{"compound": "MoReSe4", "space_group": "P-6m2", "method": "DFT-PBE", "electronic DOS in a window of about ±0.2 eV centered on the Fermi energy [states/eV per atom]": 0.549, "spin polarization near E_F [%]": 21.38, "maximum local spin moment [μB]": 0.455}